Simulation summary

According to GGA-PBEsol, a germanium substitutional on phosphorus (GeP) in orthorhombic boron phosphide (space group Imm2, No. 44) (-1.2% (110) epitaxial strain, dopant fraction 1/16) has a lattice constant a of 3.159 Å, a lattice constant b of 3.223 Å, a lattice constant c of 4.467 Å, a mean distance from the doped site to its 4 nearest neighbours of 2.035 Å and a change in volume per atom of 0.471 %. At the r²SCAN level, a two-dimensional structure of 2H-tungsten ditelluride (1 ML) shows an ionization energy of 4.81 eV. At the LDA level, Pb3Zr2TiO9 (space group P3m1) (remark: doubtful: it includes the strain energy of another functional's geometry) shows a formation energy of -2.71 eV/atom. At the PET-MAD-S 1.6 (machine-learned potential) level, monoclinic ordered In0.6Ga0.4P0.6As0.4 (space group Cm, No. 8) shows a volume of 24.5 Å³/atom. According to GGA-PBEsol, the (010) surface of RuNiGe2 (space group Pmc21) (6.2 Å film) has a density of states within about 0.2 eV of the Fermi level of 0.598 states/eV per atom. According to PBE+D3(BJ), the (11-20) face of trigonal Zn3BeS3Se (space group P3m1, No. 156) (3.7 Å thick film) (remark: doubtful: it includes the strain energy of another functional's geometry) has a surface energy of 0.46 J/m2. According to GGA-PBE, the (11-20) face of rhombohedral Ga2NAs (space group R3m, No. 160) (7.2 Å thick film) (remark: doubtful: the cell isn't fully relaxed) has an ionization energy of 4.42 eV. According to SevenNet-0+D3(BJ) (machine-learned potential), orthorhombic AlGa2Sb3 (space group C2221, No. 20) has a formation energy of -0.09 eV/atom. At the PBE0@PBE level, a two-dimensional structure of monoclinic ordered WS0.5Se1.5 (space group P2/m, No. 10) (2-layer) shows an ionization energy of 5.29 eV. According to LAK, a (110) surface slab of indium arsenide (approximately 9 Å thick) has an electron affinity of 3.85 eV. At the LDA level, a neutral vacancy on the lead sublattice (VPb) in monoclinic CdPbBr4 (space group P2/m, No. 10) (calculated in a cell of 24 atoms) shows a theoretical widest gap near the Fermi level of 2.525 eV and a theoretical gap between filled and empty levels of 0.000 eV. According to GGA-PBEsol, the (11-20) face of trigonal AlGaScN3 (space group P3m1, No. 156) (9.7 Å thick film) has a mean distance to the nearest neighbour of 1.906 Å, a distance between the film's outermost nuclei of 8.500 Å and a shortest distance between two atoms of 1.811 Å.